DFT results

MACE-MPA-0 (machine-learned potential) gives a neutral Zr vacancy (V_Zr) (15-fold site) in Zr10FeSb5 in C2, monoclinic (32-atom cell, chemical potentials of the pure elements) an E_f of 2.01 eV.
r²SCAN+rVV10 predicts that a neutral H interstitial defect (H_i) in W3MoS3Te5 in P1, triclinic (24-atom cell, chemical potentials of the pure elements) has an E_f of 0.82 eV.
r²SCAN+rVV10 predicts that a neutral Pt interstitial (Pt_i) in TiSnPtS6 in Cm, monoclinic (27-atom cell, chemical potentials of the pure elements) has an E_f of 1.06 eV.
PET-OMat-S (machine-learned potential) gives a neutral Al vacancy (V_Al) (next to 4 As) in Al6PAs5 in C222, orthorhombic (48-atom cell, chemical potentials of the pure elements) an E_f of 4.07 eV.
GAM predicts that a neutral B interstitial defect (B_i) in Nb2Mo3 in R-3m, rhombohedral (Nb-rich limit, 35-atom supercell) (remark: doubtful: it includes the strain energy of another functional's geometry) has an E_f of 1.62 eV.
GGA-PBEsol predicts that a neutral Ge vacancy (V_Ge) in AgRhGeS4 in Imma, orthorhombic (28-atom cell, chemical potentials of the pure elements) (remark: doubtful) has an E_f of 4.19 eV.
r²SCAN+rVV10 predicts that a neutral Ni vacancy (V_Ni) in CaNiCuSi2 in I-4m2, tetragonal (25-atom cell, chemical potentials of the pure elements) has an E_f of 1.71 eV.
HSE gives a neutral Ni vacancy (V_Ni) (4-fold site) in Ca2PdNi3As4 in P-4m2, tetragonal (30-atom cell, chemical potentials of the pure elements) (remark: doubtful: it includes the strain energy of another functional's geometry) an E_f of 0.64 eV.
r²SCAN gives a neutral Al-on-Sb antisite (site 5 of 6) in Ga6AlAsSb6 in R3m (42-atom cell, from the pure elements) an E_f of 1.79 eV.
r²SCAN-L predicts that a neutral W antisite on the Ru site (W_Ru) (site 1 of 3) in Sc4WRu5 in P4/mmm, tetragonal (40-atom cell, chemical potentials of the pure elements) (remark: doubtful: it includes the strain energy of another functional's geometry) has an E_f of 3.00 eV.
HSE predicts that a neutral Si vacancy (V_Si) in ZrNiSi in Pnma, orthorhombic (24-atom cell, chemical potentials of the pure elements) (remark: doubtful: it includes the strain energy of another functional's geometry) has an E_f of 3.94 eV.
MACE-MPA-0 (machine-learned potential) predicts that a neutral Ar interstitial defect (Ar_i) in Ba4ZnAl in P4/mmm, tetragonal (24-atom cell, chemical potentials of the pure elements) has an E_f of -0.52 eV.
AM05 predicts that a neutral Rh vacancy (V_Rh) (site 1 of 3) in Ba2Rh5Ge4 in Fmmm, orthorhombic (33-atom cell, chemical potentials of the pure elements) (remark: doubtful: it includes the strain energy of another functional's geometry) has an E_f of 1.58 eV.
r²SCAN predicts that a neutral Se antisite on the Bi site (Se_Bi) in β-KP2BiSe6 (40-atom cell, chemical potentials of the pure elements) has an E_f of 2.38 eV.
GGA-PBEsol gives a neutral Ge vacancy (V_Ge) (site 2 of 3) in SiGe in P-6m2, hexagonal (Ge-rich limit, 36-atom supercell) an E_f of 3.09 eV.
MACE-MPA-0 (machine-learned potential) predicts that a neutral Co antisite on the Sb site (Co_Sb) (next to 1 Au, 1 Co and 2 Sb) in Co3AuSb12 in R-3, rhombohedral (32-atom cell, chemical potentials of the pure elements) has an E_f of 2.42 eV.
optB88-vdW gives a neutral C interstitial defect (C_i) in MgAg2Sn in P4/mmm, tetragonal (32-atom cell, chemical potentials of the pure elements) (remark: doubtful: it includes the strain energy of another functional's geometry) an E_f of 3.24 eV.
SCAN predicts that a neutral S interstitial (S_i) in FeSeS in P21/c, monoclinic (24-atom cell, chemical potentials of the pure elements) (remark: doubtful: it includes the strain energy of another functional's geometry) has an E_f of 5.02 eV.
r²SCAN predicts that a neutral Cr vacancy (V_Cr) (site 2 of 2) in MoCrC2 in P-3m1, trigonal (32-atom cell, chemical potentials of the pure elements) has an E_f of 4.25 eV.
LDA predicts that a neutral Cu antisite on the Ni site (Cu_Ni) (site 1 of 3) in CoNi3Cu2Al6 in Amm2, orthorhombic (24-atom cell, chemical potentials of the pure elements) (remark: doubtful: it includes the strain energy of another functional's geometry) has an E_f of 0.75 eV.
GGA-PBEsol predicts that a neutral Zn antisite on the Rh site (Zn_Rh) in HfRh4NiZn2 in P4/mmm, tetragonal (32-atom cell, chemical potentials of the pure elements) has an E_f of 0.39 eV.
MS0 gives a neutral Ge vacancy (V_Ge) (site 2 of 5) in Ge11Si in P31m, trigonal (Ge-rich limit, 72-atom supercell) (remark: doubtful: it includes the strain energy of another functional's geometry) an E_f of 2.98 eV.
HSE gives a neutral N antisite on the As site (N_As) (next to 3 Al and 1 In) in InAl2N2As in Cm, monoclinic (36-atom cell, chemical potentials of the pure elements) (remark: doubtful: it includes the strain energy of another functional's geometry) an E_f of -1.79 eV.
LDA predicts that a neutral B interstitial in Ga3BP4 in Amm2 (32-atom cell, from the pure elements) (remark: doubtful: it includes the strain energy of another functional's geometry) has an E_f of 1.37 eV.
GGA-PBEsol gives a neutral Au vacancy (V_Au) (site 5 of 5) in Mg3Au12In in P4/mmm, tetragonal (32-atom cell, chemical potentials of the pure elements) an E_f of 0.50 eV.
r²SCAN+rVV10 gives a neutral Co vacancy (V_Co) (site 4 of 4) in Ta2NbWCo8 in P3m1, trigonal (36-atom cell, chemical potentials of the pure elements) (remark: doubtful: it includes the strain energy of another functional's geometry) an E_f of 2.11 eV.
r²SCAN+rVV10 predicts that a neutral Cl vacancy (site 1 of 3) in HMnCl3 in P-1 (30-atom cell, from the pure elements) (remark: not the ground state) has an E_f of 2.68 eV.
PET-OMAD-S (machine-learned potential) gives a neutral Pt interstitial (Pt_i) in MgLaPt4Al2 in R-3m, rhombohedral (32-atom cell, chemical potentials of the pure elements) an E_f of 0.58 eV.
MACE-MPA-0 (machine-learned potential) predicts that a neutral Ta antisite on the Al site (Ta_Al) (next to 5 Al, 8 Fe and 1 Ta) in TaFe4Al3 in P4/mmm, tetragonal (32-atom cell, chemical potentials of the pure elements) has an E_f of 0.09 eV.
GGA-PBEsol predicts that a neutral Mg antisite on the Cu site (Mg_Cu) (next to 2 Cu and 8 Zn) in MgCu3Zn9 in P-1, triclinic (26-atom cell, chemical potentials of the pure elements) has an E_f of 0.88 eV.
r²SCAN gives a neutral Pd antisite on the Au site (Pd_Au) (next to 4 Au and 8 Pd) in Pd3Au4 in Immm, orthorhombic (Au-rich limit, 35-atom supercell) an E_f of 0.50 eV.
GGA-PBEsol predicts that a neutral Te vacancy (5-fold site) in CsLaCdTe3 in Cmcm (36-atom cell, from the pure elements) has an E_f of 2.21 eV.